Relaxed structures from a DFT study of Al(N(CH3)2)3 adsorbed on Al-terminated RuAl(100) precovered with 3.1 N(CH3)2 per nm²

They can include metastable forms and reference structures, such as a clean host or a free molecule. Learned potentials proposed many of the starting structures, and made any amorphous part.

A slab (Al73C16H48N8Ru54), relaxed in rev-vdW-DF2 with the first 72 atoms held:
199
Lattice="12.6974 0 0 0 12.6974 0 0 0 30" pbc="T T F"
Al 0 0 6
Al 4.233 0 6
Al 8.465 0 6
Al 2.116 2.116 6
Al 6.349 2.116 6
Al 10.581 2.116 6
Al 0 4.233 6
Al 4.233 4.233 6
Al 8.465 4.233 6
Al 2.116 6.349 6
Al 6.349 6.349 6
Al 10.581 6.349 6
Al 0 8.465 6
Al 4.233 8.465 6
Al 8.465 8.465 6
Al 2.116 10.581 6
Al 6.349 10.581 6
Al 10.581 10.581 6
Ru 2.116 0 7.496
Ru 6.349 0 7.496
Ru 10.581 0 7.496
Ru 0 2.116 7.496
Ru 4.233 2.116 7.496
Ru 8.465 2.116 7.496
Ru 2.116 4.233 7.496
Ru 6.349 4.233 7.496
Ru 10.581 4.233 7.496
Ru 0 6.349 7.496
Ru 4.233 6.349 7.496
Ru 8.465 6.349 7.496
Ru 2.116 8.465 7.496
Ru 6.349 8.465 7.496
Ru 10.581 8.465 7.496
Ru 0 10.581 7.496
Ru 4.233 10.581 7.496
Ru 8.465 10.581 7.496
Al 0 0 8.993
Al 4.233 0 8.993
Al 8.465 0 8.993
Al 2.116 2.116 8.993
Al 6.349 2.116 8.993
Al 10.581 2.116 8.993
Al 0 4.233 8.993
Al 4.233 4.233 8.993
Al 8.465 4.233 8.993
Al 2.116 6.349 8.993
Al 6.349 6.349 8.993
Al 10.581 6.349 8.993
Al 0 8.465 8.993
Al 4.233 8.465 8.993
Al 8.465 8.465 8.993
Al 2.116 10.581 8.993
Al 6.349 10.581 8.993
Al 10.581 10.581 8.993
Ru 2.116 0 10.489
Ru 6.349 0 10.489
Ru 10.581 0 10.489
Ru 0 2.116 10.489
Ru 4.233 2.116 10.489
Ru 8.465 2.116 10.489
Ru 2.116 4.233 10.489
Ru 6.349 4.233 10.489
Ru 10.581 4.233 10.489
Ru 0 6.349 10.489
Ru 4.233 6.349 10.489
Ru 8.465 6.349 10.489
Ru 2.116 8.465 10.489
Ru 6.349 8.465 10.489
Ru 10.581 8.465 10.489
Ru 0 10.581 10.489
Ru 4.233 10.581 10.489
Ru 8.465 10.581 10.489
Al 8.45 0.029 11.927
Al 0 4.268 11.942
Al 2.144 6.323 11.93
Al 4.276 8.459 11.945
Al 12.696 8.513 11.944
Al 10.583 10.541 11.948
Al 6.309 10.572 11.931
Al 0.023 0.026 11.98
Al 4.192 0.007 11.988
Al 2.132 2.09 11.965
Al 10.572 2.085 11.952
Al 6.355 2.155 11.993
Al 4.253 4.218 12.022
Al 8.426 4.258 12.001
Al 6.382 6.313 12.027
Al 10.56 6.326 11.972
Al 8.495 8.431 11.973
Al 2.087 10.616 11.973
Ru 2.129 8.479 13.393
Ru 8.452 10.577 13.397
Ru 4.224 2.095 13.538
Ru 8.503 2.125 13.536
Ru 12.684 2.176 13.455
Ru 2.052 4.222 13.531
Ru 10.608 4.178 13.469
Ru 4.276 6.319 13.544
Ru 0.003 6.418 13.453
Ru 10.657 8.412 13.525
Ru 6.414 8.468 13.527
Ru 4.172 10.607 13.531
Ru 12.626 10.644 13.523
Ru 10.574 12.641 13.465
Ru 6.301 12.68 13.488
Ru 8.525 6.395 13.63
Ru 2.088 12.644 13.66
Ru 6.324 4.254 13.999
Al 2.081 2.093 14.738
Al 2.118 6.386 14.657
Al 4.24 8.477 14.673
Al 6.33 10.569 14.699
Al 8.451 12.67 14.671
Al 6.361 1.998 14.788
Al 8.593 4.242 14.79
Al 12.596 0.112 14.922
Al 10.684 2.001 14.908
Al 12.613 4.365 14.912
Al 10.701 6.253 14.932
Al 0.125 8.58 14.883
Al 8.596 8.576 14.927
Al 2.009 10.485 14.932
Al 10.461 10.488 14.885
Al 4.02 4.186 14.955
Al 6.401 6.535 14.989
Al 4.237 12.657 15.06
N 11.668 1.042 16.565
N 11.652 5.332 16.577
N 1.188 9.546 16.562
N 9.439 9.555 16.566
Al 6.101 4.422 16.653
H 2.642 8.039 16.776
H 7.904 10.993 16.805
H 10.076 12.378 16.842
H 0.5 2.488 16.897
H 10.113 3.902 16.912
H 0.523 6.724 16.856
H 11.124 8.328 16.897
H 12.273 10.86 16.909
N 4.407 12.489 16.919
N 4.154 4.145 16.961
N 6.366 6.366 16.99
H 4.602 2.06 17.138
H 8.28 2.234 17.063
H 3.126 6.002 17.117
H 8.446 5.983 17.131
H 4.461 7.274 17.144
H 6.503 12.582 17.065
H 2.339 12.469 17.215
C 10.767 0.287 17.447
H 2.9 2.484 17.384
C 2.106 8.769 17.402
C 8.523 10.322 17.419
C 12.613 1.736 17.455
C 10.764 4.587 17.479
C 12.525 6.119 17.456
H 7.949 7.65 17.497
C 10.297 8.776 17.467
C 0.396 10.386 17.468
C 3.942 2.822 17.565
H 2.213 4.579 17.642
C 3.215 5.043 17.64
C 7.673 6.591 17.615
H 5.815 8.319 17.61
C 5.429 7.282 17.653
C 5.618 12.385 17.69
C 3.271 12.369 17.792
H 0.625 1.026 17.919
H 2.86 9.408 17.9
H 0.997 11.18 17.941
N 6.965 3.566 18.032
H 9.76 7.96 17.981
H 7.839 9.667 17.992
H 10.168 0.966 18.08
C 7.968 2.532 18.078
H 10.122 5.269 18.067
H 0.42 5.461 18.118
H 11.948 6.795 18.113
H 11.32 12.308 18.126
H 11.338 3.99 18.207
H 1.564 8.215 18.193
H 9.07 10.939 18.156
H 5.742 11.378 18.156
H 12.089 2.25 18.279
H 10.719 9.421 18.255
H 12.661 9.783 18.283
H 3.251 11.392 18.327
H 5.639 0.419 18.53
H 3.262 0.448 18.591
H 7.607 1.618 18.599
H 8.877 2.863 18.631
H 4.093 2.862 18.659
H 3.502 5.236 18.691
H 7.655 6.353 18.695
H 5.273 7.02 18.716
C 6.57 3.937 19.377
H 5.802 4.728 19.368
H 6.153 3.075 19.942
H 7.43 4.317 19.973

A slab (Al73C16H48N8Ru54), relaxed in rev-vdW-DF2 with the first 72 atoms held:
199
Lattice="12.6974 0 0 0 12.6974 0 0 0 30" pbc="T T F"
Al 0 0 6
Al 4.233 0 6
Al 8.465 0 6
Al 2.116 2.116 6
Al 6.349 2.116 6
Al 10.581 2.116 6
Al 0 4.233 6
Al 4.233 4.233 6
Al 8.465 4.233 6
Al 2.116 6.349 6
Al 6.349 6.349 6
Al 10.581 6.349 6
Al 0 8.465 6
Al 4.233 8.465 6
Al 8.465 8.465 6
Al 2.116 10.581 6
Al 6.349 10.581 6
Al 10.581 10.581 6
Ru 2.116 0 7.496
Ru 6.349 0 7.496
Ru 10.581 0 7.496
Ru 0 2.116 7.496
Ru 4.233 2.116 7.496
Ru 8.465 2.116 7.496
Ru 2.116 4.233 7.496
Ru 6.349 4.233 7.496
Ru 10.581 4.233 7.496
Ru 0 6.349 7.496
Ru 4.233 6.349 7.496
Ru 8.465 6.349 7.496
Ru 2.116 8.465 7.496
Ru 6.349 8.465 7.496
Ru 10.581 8.465 7.496
Ru 0 10.581 7.496
Ru 4.233 10.581 7.496
Ru 8.465 10.581 7.496
Al 0 0 8.993
Al 4.233 0 8.993
Al 8.465 0 8.993
Al 2.116 2.116 8.993
Al 6.349 2.116 8.993
Al 10.581 2.116 8.993
Al 0 4.233 8.993
Al 4.233 4.233 8.993
Al 8.465 4.233 8.993
Al 2.116 6.349 8.993
Al 6.349 6.349 8.993
Al 10.581 6.349 8.993
Al 0 8.465 8.993
Al 4.233 8.465 8.993
Al 8.465 8.465 8.993
Al 2.116 10.581 8.993
Al 6.349 10.581 8.993
Al 10.581 10.581 8.993
Ru 2.116 0 10.489
Ru 6.349 0 10.489
Ru 10.581 0 10.489
Ru 0 2.116 10.489
Ru 4.233 2.116 10.489
Ru 8.465 2.116 10.489
Ru 2.116 4.233 10.489
Ru 6.349 4.233 10.489
Ru 10.581 4.233 10.489
Ru 0 6.349 10.489
Ru 4.233 6.349 10.489
Ru 8.465 6.349 10.489
Ru 2.116 8.465 10.489
Ru 6.349 8.465 10.489
Ru 10.581 8.465 10.489
Ru 0 10.581 10.489
Ru 4.233 10.581 10.489
Ru 8.465 10.581 10.489
Al 2.101 2.116 11.931
Al 6.388 2.08 11.942
Al 8.456 4.247 11.918
Al 4.193 4.278 11.94
Al 10.623 6.329 11.949
Al 8.439 8.51 11.949
Al 10.567 10.587 11.938
Al 12.688 12.688 11.921
Al 8.436 0.033 11.993
Al 10.6 2.116 11.952
Al 12.672 4.244 11.997
Al 2.126 6.346 12.038
Al 6.32 6.389 11.969
Al 0.047 8.418 12.006
Al 4.203 8.487 12.043
Al 2.151 10.527 11.966
Al 6.351 10.572 12.002
Al 4.265 12.666 11.961
Ru 2.122 0.006 13.413
Ru 4.241 2.1 13.388
Ru 6.348 4.252 13.412
Ru 8.464 6.375 13.407
Ru 10.578 0.045 13.461
Ru 0 2.093 13.505
Ru 8.529 2.21 13.515
Ru 10.496 4.167 13.51
Ru 10.591 8.463 13.48
Ru 0.002 10.542 13.466
Ru 8.447 10.651 13.532
Ru 2.055 4.109 13.564
Ru 0.011 6.3 13.621
Ru 4.27 6.398 13.608
Ru 6.326 8.476 13.635
Ru 4.305 10.625 13.599
Ru 6.342 12.673 13.641
Ru 2.112 8.387 13.917
Al 4.249 4.193 14.639
Al 6.364 2.15 14.657
Al 10.549 6.314 14.685
Al 8.493 8.489 14.69
Al 10.568 10.617 14.692
Al 2.13 10.663 14.673
Al 0.004 12.665 14.673
Al 4.145 0.105 14.932
Al 8.531 0.129 14.917
Al 2.218 2.003 14.915
Al 12.541 4.098 14.944
Al 8.346 4.375 14.91
Al 2.139 6.063 14.9
Al 6.459 6.287 14.925
Al 12.55 8.494 14.96
Al 10.575 2.074 15.135
Al 4.322 8.593 15.068
Al 6.439 10.613 15.119
Al 2.032 8.067 16.486
N 9.341 0.888 16.593
N 3.186 1.122 16.584
N 11.638 3.198 16.599
N 7.431 5.366 16.591
H 4.746 2.527 16.742
H 0.278 1.602 16.851
H 8.278 2.683 16.891
H 5.936 3.917 16.914
H 10.234 4.742 16.865
N 2.236 6.182 16.934
H 4.349 6.165 16.907
H 8.951 6.828 16.896
H 2.602 10.613 16.891
H 10.866 12.165 16.927
N 0.192 8.618 17.031
H 7.594 8.656 16.958
N 6.737 10.559 16.993
H 0.61 10.707 16.973
H 0.248 5.521 17.137
N 3.717 8.814 17.118
H 1.612 12.477 17.05
H 3.588 4.596 17.204
H 11.742 6.843 17.294
C 8.433 1.72 17.398
C 4.077 1.953 17.397
C 3.518 5.679 17.424
H 4.284 10.848 17.373
H 7.436 1.272 17.546
C 12.419 2.319 17.468
C 10.836 4.054 17.476
C 6.592 4.573 17.497
C 8.248 6.207 17.477
C 3.413 10.195 17.507
H 5.892 12.419 17.47
C 10.006 12.604 17.461
C 2.364 0.399 17.562
H 1.49 4.327 17.554
C 1.218 5.394 17.62
C 7.623 9.579 17.561
H 8.69 9.901 17.619
C 0.094 9.974 17.605
H 11.732 10.285 17.653
H 5.319 7.55 17.784
C 11.936 7.794 17.802
H 9.341 11.778 17.763
H 10.969 8.326 17.868
H 3.509 2.66 18.032
C 6.45 11.6 17.95
H 4.702 1.34 18.074
H 0.442 2.872 18.098
H 10.154 3.466 18.111
H 5.968 5.22 18.14
H 7.615 6.877 18.085
H 1.835 1.1 18.231
H 11.769 1.752 18.156
H 7.201 3.948 18.177
H 11.464 4.653 18.162
H 8.832 5.593 18.187
C 4.64 8.32 18.168
H 2.985 12.457 18.211
H 10.386 0.372 18.388
H 8.853 1.921 18.401
H 7.363 12.038 18.4
H 3.621 5.8 18.518
H 5.266 9.153 18.508
H 7.332 9.285 18.594
H 0.507 10.017 18.631
H 3.065 10.241 18.557
H 1.134 5.66 18.692
H 12.287 7.592 18.83
H 5.843 11.237 18.815
H 4.096 7.918 19.041

A slab (Al73C16H48N8Ru54), relaxed in rev-vdW-DF2 with the first 72 atoms held:
199
Lattice="12.6974 0 0 0 12.6974 0 0 0 30" pbc="T T F"
Al 0 0 6
Al 4.233 0 6
Al 8.465 0 6
Al 2.116 2.116 6
Al 6.349 2.116 6
Al 10.581 2.116 6
Al 0 4.233 6
Al 4.233 4.233 6
Al 8.465 4.233 6
Al 2.116 6.349 6
Al 6.349 6.349 6
Al 10.581 6.349 6
Al 0 8.465 6
Al 4.233 8.465 6
Al 8.465 8.465 6
Al 2.116 10.581 6
Al 6.349 10.581 6
Al 10.581 10.581 6
Ru 2.116 0 7.496
Ru 6.349 0 7.496
Ru 10.581 0 7.496
Ru 0 2.116 7.496
Ru 4.233 2.116 7.496
Ru 8.465 2.116 7.496
Ru 2.116 4.233 7.496
Ru 6.349 4.233 7.496
Ru 10.581 4.233 7.496
Ru 0 6.349 7.496
Ru 4.233 6.349 7.496
Ru 8.465 6.349 7.496
Ru 2.116 8.465 7.496
Ru 6.349 8.465 7.496
Ru 10.581 8.465 7.496
Ru 0 10.581 7.496
Ru 4.233 10.581 7.496
Ru 8.465 10.581 7.496
Al 0 0 8.993
Al 4.233 0 8.993
Al 8.465 0 8.993
Al 2.116 2.116 8.993
Al 6.349 2.116 8.993
Al 10.581 2.116 8.993
Al 0 4.233 8.993
Al 4.233 4.233 8.993
Al 8.465 4.233 8.993
Al 2.116 6.349 8.993
Al 6.349 6.349 8.993
Al 10.581 6.349 8.993
Al 0 8.465 8.993
Al 4.233 8.465 8.993
Al 8.465 8.465 8.993
Al 2.116 10.581 8.993
Al 6.349 10.581 8.993
Al 10.581 10.581 8.993
Ru 2.116 0 10.489
Ru 6.349 0 10.489
Ru 10.581 0 10.489
Ru 0 2.116 10.489
Ru 4.233 2.116 10.489
Ru 8.465 2.116 10.489
Ru 2.116 4.233 10.489
Ru 6.349 4.233 10.489
Ru 10.581 4.233 10.489
Ru 0 6.349 10.489
Ru 4.233 6.349 10.489
Ru 8.465 6.349 10.489
Ru 2.116 8.465 10.489
Ru 6.349 8.465 10.489
Ru 10.581 8.465 10.489
Ru 0 10.581 10.489
Ru 4.233 10.581 10.489
Ru 8.465 10.581 10.489
Al 2.081 2.122 11.929
Al 8.467 4.223 11.947
Al 0.051 4.258 11.928
Al 10.586 6.391 11.935
Al 4.267 12.681 11.927
Al 6.327 2.115 11.958
Al 10.527 2.087 11.958
Al 4.251 4.258 11.981
Al 2.137 6.351 12.015
Al 6.333 6.362 11.963
Al 4.207 8.42 12.017
Al 0.027 8.491 12.014
Al 8.468 8.457 11.989
Al 2.104 10.536 11.953
Al 6.365 10.595 11.956
Al 10.577 10.612 11.977
Al 8.49 12.674 12.006
Al 12.665 12.688 11.96
Ru 2.114 0.024 13.414
Ru 4.178 2.101 13.446
Ru 12.625 2.108 13.44
Ru 10.593 4.243 13.366
Ru 8.398 2.091 13.53
Ru 6.415 4.226 13.464
Ru 8.47 6.334 13.542
Ru 0.026 6.397 13.526
Ru 6.371 8.468 13.526
Ru 10.567 8.497 13.534
Ru 4.241 10.544 13.463
Ru 8.468 10.556 13.544
Ru 12.682 10.632 13.532
Ru 6.39 0.054 13.562
Ru 10.585 0.085 13.645
Ru 2.178 4.124 13.562
Ru 4.23 6.317 13.623
Ru 2.121 8.411 13.909
Al 12.688 4.219 14.624
Al 6.362 6.327 14.746
Al 10.601 6.346 14.68
Al 6.351 10.61 14.735
Al 2.125 10.68 14.676
Al 4.232 12.681 14.663
Al 10.571 10.627 14.776
Al 0.08 0.096 14.931
Al 1.97 2.018 14.909
Al 6.245 2.208 14.915
Al 10.463 2.272 14.913
Al 4.365 4.113 14.912
Al 8.59 4.178 14.892
Al 2.107 6.086 14.903
Al 4.369 8.508 14.982
Al 12.572 8.584 14.973
Al 8.457 12.665 15.049
Al 8.456 8.409 15.058
Al 2.103 8.116 16.476
N 1.028 1.099 16.577
N 5.286 3.139 16.554
N 9.65 3.414 16.551
H 11.125 4.928 16.638
H 3.885 1.583 16.727
H 12.198 2.538 16.733
N 2.028 6.222 16.934
N 8.319 8.22 16.925
H 1.299 10.654 16.947
H 3.359 10.756 16.89
N 8.473 12.445 16.919
H 6.792 4.583 16.962
H 4.053 5.678 17.049
H 8.412 6.129 17.018
H 12.63 6.092 16.975
N 3.911 8.712 17.042
N 0.302 8.781 17.031
H 2.597 12.455 17.037
H 8.114 2.084 17.114
H 6.423 0.017 17.215
H 8.176 10.279 17.244
H 10.168 11.185 17.221
C 10.51 4.319 17.317
H 10.503 0.212 17.397
C 0.14 1.931 17.388
C 4.479 2.238 17.377
H 0.78 4.585 17.357
H 5.165 7.027 17.437
H 11.428 7.37 17.433
H 12.305 10.764 17.443
C 6.041 3.978 17.494
H 2.901 4.403 17.492
C 0.794 5.681 17.498
C 0.519 10.144 17.53
C 3.945 10.097 17.542
H 4.979 10.491 17.538
C 1.844 0.369 17.552
C 8.916 2.665 17.576
C 3.113 5.484 17.57
C 9.718 12.149 17.579
C 8.363 7.003 17.685
C 8.267 9.346 17.815
C 7.342 12.57 17.807
H 9.917 4.997 17.95
C 4.85 7.963 17.907
C 11.92 8.235 17.889
H 12.183 1.318 18.039
H 5.112 1.604 18.026
H 0.715 2.61 18.048
H 3.784 2.786 18.042
H 11.188 3.768 17.993
H 5.759 8.565 18.045
H 11.139 9.005 18.005
H 9.582 1.969 18.116
H 5.384 4.662 18.058
H 2.371 1.062 18.231
H 6.555 3.358 18.242
H 1.221 12.418 18.192
H 8.5 3.354 18.329
H 7.471 6.88 18.344
H 9.243 6.965 18.371
H 7.184 11.674 18.442
H 7.42 0.734 18.511
H 7.415 9.286 18.53
H 9.17 9.421 18.466
H 3.221 5.735 18.642
H 0.708 5.883 18.583
H 0.84 10.134 18.59
H 3.551 10.169 18.574
H 9.594 12.037 18.672
H 4.424 7.747 18.903
H 12.282 7.96 18.896

A slab (Al73C16H48N8Ru54), relaxed in rev-vdW-DF2 with the first 72 atoms held:
199
Lattice="12.6974 0 0 0 12.6974 0 0 0 30" pbc="T T F"
Al 0 0 6
Al 4.233 0 6
Al 8.465 0 6
Al 2.116 2.116 6
Al 6.349 2.116 6
Al 10.581 2.116 6
Al 0 4.233 6
Al 4.233 4.233 6
Al 8.465 4.233 6
Al 2.116 6.349 6
Al 6.349 6.349 6
Al 10.581 6.349 6
Al 0 8.465 6
Al 4.233 8.465 6
Al 8.465 8.465 6
Al 2.116 10.581 6
Al 6.349 10.581 6
Al 10.581 10.581 6
Ru 2.116 0 7.496
Ru 6.349 0 7.496
Ru 10.581 0 7.496
Ru 0 2.116 7.496
Ru 4.233 2.116 7.496
Ru 8.465 2.116 7.496
Ru 2.116 4.233 7.496
Ru 6.349 4.233 7.496
Ru 10.581 4.233 7.496
Ru 0 6.349 7.496
Ru 4.233 6.349 7.496
Ru 8.465 6.349 7.496
Ru 2.116 8.465 7.496
Ru 6.349 8.465 7.496
Ru 10.581 8.465 7.496
Ru 0 10.581 7.496
Ru 4.233 10.581 7.496
Ru 8.465 10.581 7.496
Al 0 0 8.993
Al 4.233 0 8.993
Al 8.465 0 8.993
Al 2.116 2.116 8.993
Al 6.349 2.116 8.993
Al 10.581 2.116 8.993
Al 0 4.233 8.993
Al 4.233 4.233 8.993
Al 8.465 4.233 8.993
Al 2.116 6.349 8.993
Al 6.349 6.349 8.993
Al 10.581 6.349 8.993
Al 0 8.465 8.993
Al 4.233 8.465 8.993
Al 8.465 8.465 8.993
Al 2.116 10.581 8.993
Al 6.349 10.581 8.993
Al 10.581 10.581 8.993
Ru 2.116 0 10.489
Ru 6.349 0 10.489
Ru 10.581 0 10.489
Ru 0 2.116 10.489
Ru 4.233 2.116 10.489
Ru 8.465 2.116 10.489
Ru 2.116 4.233 10.489
Ru 6.349 4.233 10.489
Ru 10.581 4.233 10.489
Ru 0 6.349 10.489
Ru 4.233 6.349 10.489
Ru 8.465 6.349 10.489
Ru 2.116 8.465 10.489
Ru 6.349 8.465 10.489
Ru 10.581 8.465 10.489
Ru 0 10.581 10.489
Ru 4.233 10.581 10.489
Ru 8.465 10.581 10.489
Al 6.333 2.165 11.947
Al 0.011 4.198 11.945
Al 2.147 6.351 11.944
Al 10.576 6.399 11.947
Al 4.237 8.415 11.945
Al 12.664 8.462 11.944
Al 2.106 10.617 11.943
Al 8.481 12.647 11.948
Al 0.026 0.025 12.004
Al 2.089 2.094 12.004
Al 10.625 2.12 11.964
Al 4.271 4.223 12.005
Al 8.425 4.236 11.964
Al 6.341 6.346 12.002
Al 8.473 8.467 12.003
Al 6.39 10.578 11.964
Al 10.541 10.59 12.006
Al 4.19 12.694 11.963
Ru 8.475 2.116 13.41
Ru 2.127 4.228 13.446
Ru 10.585 4.249 13.414
Ru 4.229 10.565 13.412
Ru 12.686 10.587 13.441
Ru 6.34 12.696 13.412
Ru 10.586 0.051 13.493
Ru 4.225 2.065 13.493
Ru 8.465 6.312 13.493
Ru 0.005 6.354 13.477
Ru 2.109 8.461 13.472
Ru 6.349 8.504 13.491
Ru 4.278 6.286 13.638
Ru 10.53 8.529 13.646
Ru 2.125 0.052 13.712
Ru 12.691 2.07 13.71
Ru 6.366 4.283 13.712
Ru 8.449 10.525 13.724
Al 8.451 0.026 14.69
Al 6.363 2.089 14.687
Al 0.002 4.25 14.705
Al 2.115 6.336 14.727
Al 10.581 6.347 14.709
Al 0 8.48 14.727
Al 4.229 8.467 14.701
Al 2.116 10.566 14.696
Al 10.48 2.222 14.92
Al 8.582 4.145 14.916
Al 6.229 10.666 14.92
Al 4.336 12.592 14.92
Al 2.196 2.231 15.003
Al 4.152 4.106 14.976
Al 6.439 6.461 14.992
Al 8.357 8.341 15.009
Al 10.67 10.712 14.978
Al 12.622 12.593 14.989
N 3.156 3.194 16.592
N 9.561 3.206 16.562
N 7.374 7.381 16.604
N 5.25 11.603 16.563
N 11.694 11.635 16.581
H 11.165 4.578 16.845
H 0.48 10.131 16.83
H 3.639 10.239 16.835
H 6.892 0.201 16.879
H 10.201 0.397 16.886
H 4.633 1.709 16.856
H 7.928 1.899 16.867
H 1.694 4.709 16.884
H 8.833 5.88 16.864
H 5.915 8.882 16.873
C 10.509 3.915 17.435
C 12.56 10.814 17.435
C 4.294 10.898 17.431
C 3.981 2.35 17.467
C 8.626 2.51 17.458
C 2.338 4.037 17.475
C 8.165 6.504 17.475
H 1.859 7.616 17.493
C 6.542 8.214 17.481
C 6.188 12.289 17.465
C 10.885 12.471 17.479
H 8.028 3.232 18.047
H 11.155 3.202 17.985
H 0.543 11.441 18.044
H 3.649 11.613 17.978
H 11.52 0.442 18.095
H 3.356 1.698 18.11
H 4.625 2.962 18.128
H 1.683 3.423 18.124
H 2.973 4.664 18.131
H 7.516 5.835 18.073
H 5.871 7.596 18.11
H 11.949 10.195 18.122
H 6.778 11.559 18.053
H 5.668 0.255 18.182
H 9.146 1.847 18.174
H 9.99 4.539 18.187
H 12.535 6.342 18.168
H 8.79 7.087 18.176
H 7.162 8.839 18.154
H 4.808 10.272 18.185
H 10.276 11.852 18.167
C 2.058 7.818 18.57
H 2.552 8.799 18.631
H 2.784 7.049 18.91
H 10.553 8.379 18.929
C 0.124 6.543 19.223
N 0.835 7.802 19.35
H 9.496 9.725 19.423
H 0.745 5.687 19.559
H 11.903 6.545 19.829
C 10.148 8.908 19.805
Al 0.256 9.223 20.27
H 1.734 12.496 20.289
H 9.489 8.203 20.354
H 3.515 10.751 20.518
N 11.213 9.42 20.643
H 0.049 12.054 20.673
N 1.427 10.46 20.82
C 1.098 11.867 20.949
H 3.039 9.118 21.06
C 2.81 10.189 21.165
H 10.108 11.058 21.436
C 10.705 10.182 21.768
H 1.247 12.236 21.984
H 3.033 10.478 22.212
H 10.045 9.567 22.412
H 11.529 10.554 22.394
